First-principles data

According to MACE-MPA-0+D3(BJ) (machine-learned potential), Bi3Sb5 in R3m (biaxially strained by +1.5% in the (0001) plane) has an energy difference ΔE with respect to the unstrained lattice of 2.068 meV/atom and a mean in-plane stress σ∥ (positive = tensile) of 0.687 GPa. According to PET-MAD-S 1.6 (machine-learned potential), alpha-Ta2C (biaxially strained by -1% in the (0001) plane) has an energy difference ΔE with respect to the unstrained lattice of 4.003 meV/atom and a mean in-plane stress σ∥ (positive = tensile) of -4.594 GPa. According to r2SCAN meta-GGA, Ta2ScYO8 in P2 (+1.5% biaxial strain parallel to (010), zero out-of-plane strain) (remark: doubtful) has an energy difference ΔE with respect to the unstrained lattice of 6.732 meV/atom. At the GFN1-xTB (tight binding) level, SnGe in Imm2 (+2% biaxial strain in the (010) plane, other dimensions held) shows an energy difference ΔE with respect to the unstrained lattice of 9.547 meV/atom and a mean in-plane stress σ∥ (positive = tensile) of 2.530 GPa. At the DFT (PBE) level, SnGeSi4O12 in C2 (biaxially strained by +2% in the (001) plane) shows an energy difference ΔE with respect to the unstrained lattice of 2.439 meV/atom and a mean in-plane stress σ∥ (positive = tensile) of 1.715 GPa. At the DFT (PBE) level, marcasite FeS2 in Pnnm (+1.6% uniaxial strain along [001]) shows an energy difference ΔE with respect to the unstrained lattice of 2.855 meV/atom and a σ (uniaxial, tension positive) of 4.202 GPa. According to PBE+D3(BJ), Mo2WNbSe8 in Pmm2 (biaxially strained by +1.5% in the (010) plane) has an energy difference ΔE with respect to the unstrained lattice of 5.613 meV/atom and a mean in-plane stress σ∥ (positive = tensile) of 3.081 GPa. At the PET-OMAD-S (machine-learned potential) level, B31 NiSi (biaxially strained by +2.4% in the (100) plane) shows an energy difference ΔE with respect to the unstrained lattice of 8.588 meV/atom and a mean in-plane stress σ∥ (positive = tensile) of 4.807 GPa. At the PET-OMat-S (machine-learned potential) level, Ni2Co2GeSi3 in Pm (biaxially strained by +1.6% in the (001) plane) shows an energy difference ΔE with respect to the unstrained lattice of 5.048 meV/atom and a mean in-plane stress σ∥ (positive = tensile) of 4.056 GPa. According to PET-OMat-S (machine-learned potential), AuLa4LiO8 in Cmmm (+4.5% [001] uniaxial strain) has an energy difference ΔE with respect to the unstrained lattice of 20.64 meV/atom and a σ (uniaxial, tension positive) of 9.832 GPa. According to PET-OMat-S (machine-learned potential), AlGa2As2Sb in P3m1 (+0.5% [11-20] uniaxial strain) has an energy difference ΔE with respect to the unstrained lattice of 0.142 meV/atom and a σ (uniaxial, tension positive) of 0.390 GPa. At the PBE+D3(BJ) level, trigonal Se in P3221 (-4.5% uniaxial strain along [1-100]) shows an energy difference ΔE with respect to the unstrained lattice of 4.214 meV/atom and a σ (uniaxial, tension positive) of -1.210 GPa.